Relaxed structures from a DFT study of the gas-phase abstraction Ni(EtCp)2 + CH3 → Ni(cyclo[C(CHCH3)CHCHCHCH])(EtCp) + CH4

They can include metastable forms and fragments. Learned potentials proposed many of the starting structures.

The reactants' complex (15 C, 21 H and 1 Ni atoms, doublet), relaxed in ωB97X-D3(BJ):
37
pbc="F F F"
Ni -0.163 -0.201 -0.018
C 2.456 -2.55 -0.14
H 1.392 -2.834 -0.154
H 2.795 -2.588 0.907
H 3.024 -3.31 -0.701
C 2.65 -1.157 -0.739
H 2.321 -1.155 -1.787
H 3.729 -0.918 -0.764
C 1.943 -0.06 0.029
C 2.243 0.234 1.407
H 2.696 -0.472 2.107
C 1.867 1.553 1.7
H 1.931 2.031 2.68
C 1.302 2.117 0.547
H 0.872 3.117 0.459
C 1.337 1.144 -0.506
H 1.25 1.388 -1.564
C -2.542 2.253 -1.075
H -1.578 2.09 -1.582
H -3.226 2.753 -1.778
H -2.362 2.943 -0.236
C -3.124 0.925 -0.59
H -4.102 1.098 -0.107
H -3.326 0.268 -1.451
C -2.229 0.191 0.373
C -1.95 -1.224 0.361
H -2.356 -1.934 -0.358
C -1.092 -1.534 1.45
H -0.689 -2.515 1.696
C -0.79 -0.311 2.103
H -0.108 -0.188 2.942
C -1.509 0.738 1.465
H -1.459 1.791 1.738
C -0.28 -0.824 -1.844
H -0.152 -1.917 -1.841
H -1.268 -0.575 -2.259
H 0.494 -0.366 -2.471
